{"compound": "NaKSe (sodium potassium selenide)", "space_group": "P4/nmm, #129", "method": "HSE06", "calculated band gap [eV]": 2.3}
{"compound": "InAl₂P₃ (indium aluminum phosphide)", "space_group": "P3m1, #156", "system": "at 3 GPa", "method": "WC", "calculated band gap [eV]": 1.1}
{"compound": "Rh₃P₃ICl₅", "space_group": "P31m, #157", "method": "r2SCAN+D3(BJ)", "calculated band gap [eV]": 1.6}
{"compound": "Fr₂LuAgBr₆ (francium lutetium silver bromide)", "space_group": "Fm3̄m, #225", "system": "-0.75% uniaxial strain along [110]", "method": "r2SCAN+D3(BJ)-ATM", "calculated band gap [eV]": 3.6}
{"compound": "YMgGa intermetallic", "space_group": "P6₃mc, #186", "system": "at 4 GPa", "method": "HSE06", "calculated band gap [eV]": 0.0}
{"compound": "TiAuAg2", "space_group": "I4/mmm", "method": "HSE06", "remark": "doubtful: it relaxed to a cell whose proportions differ from the given one's by over 8%", "calculated band gap [eV]": 0.0}
{"compound": "ordered SnS₀.₅Te₁.₅", "space_group": "Cm, #8", "method": "HSE06+D3(BJ)", "remark": "doubtful: the gap is so narrow that the bands may be crossed or inverted", "calculated band gap [eV]": 0.1}
{"compound": "TaMoS3Se", "space_group": "P3m1", "method": "SCAN+rVV10", "calculated band gap [eV]": 0.0}
{"compound": "copper monoxide", "space_group": "P4₂/mmc, #131", "system": "+1.5% biaxial strain in the (100) plane", "method": "vdW-DF-cx", "calculated band gap [eV]": 0.0}
{"compound": "ZrRhAl5", "space_group": "P4/mmm", "method": "r2SCAN-L", "calculated band gap [eV]": 0.0}
{"compound": "Ir₂RhCo₂ intermetallic", "space_group": "Cmcm, #63", "method": "HSE06", "remark": "doubtful: the cell isn't fully relaxed", "calculated band gap [eV]": 0.0}
{"compound": "CsYTeSe", "space_group": "R3m, #160", "method": "GW (G0W0@PBEsol)", "calculated band gap [eV]": 2.5}